DFT results

PBEsol gives MgSb4O8 (P-1) (remark: without LO-TO splitting) a maximum zone-center phonon frequency (no LO-TO splitting) of 606 1/cm.
AM05 predicts that PbSiAs2 (I-42d) has a formation energy from the elements of 0.04 eV per atom.
WC gives Ni2PdMn (#123) an average DOS within approximately ±0.2 eV of the Fermi level of 0.986 states/eV per atom, a mean Fermi velocity ⟨vF⟩ of 2.816 10⁵ m/s, a spin polarization near the Fermi level of -3.88 % and a maximum atom-resolved spin moment of 3.440 μB.
PET-OMat-S (machine-learned potential) predicts that Au2ZnSnSTe3 (Cm) has a mean atomic volume of 30.0 Å^3/atom.
HSEsol gives Co4LuY3 (#8) (at 7.5 GPa) (remark: doubtful: it relaxed to a cell whose proportions differ from the given one's by over 8%) a computed bandgap of 0.00 eV.
MACE-MPA-0 (machine-learned potential) gives NiLa2Sb (#38) a G_VRH of 23.14 GPa, a Young's modulus E in the Hill approximation of 59.94 GPa, a polycrystalline Poisson's ratio ν (Hill average) of 0.295, a speed of sound (longitudinal, polycrystalline) of 3.420 km/s, a polycrystalline transverse sound velocity of 1.845 km/s and a Debye characteristic temperature from elastic data of 201.9 K.
In experiments on unstrained CdSe (P63mc), the band gap is 1.74 eV (300 K). HSE12 predicts that CdSe (Fm-3m) (-1% biaxial strain in the (001) plane) (remark: doubtful) has a computed smallest direct gap of 2.131 eV.
HSE06+D3(BJ) gives AuAsSe (Cm) a mean atomic volume of 20.3 Å^3/atom.
r²SCAN gives AuAg3Ca2 (#166) a minimum optical phonon frequency ω_min at the Γ point (imaginary modes negative) of 53.86 1/cm.
r2SCAN-L gives Zn2InZr (#123) an average DOS within approximately ±0.2 eV of the Fermi level of 0.355 states/eV per atom.
HISS gives In6P4AsSb (#156) a mean atomic volume of 27.0 Å^3/atom.
PBEsol predicts that Ru2BaAsP (#107) has a product of resistivity and electron mean free path in the ab plane of 22.23 10⁻¹⁶ Ω m², a ρ × λ parallel to the c axis of 29.64 10⁻¹⁶ Ω m², a polycrystalline Poisson's ratio ν (Hill average) of 0.269, a speed of sound (longitudinal, polycrystalline) of 4.639 km/s, a polycrystalline transverse sound velocity of 2.609 km/s and a Debye characteristic temperature from elastic data of 318.7 K.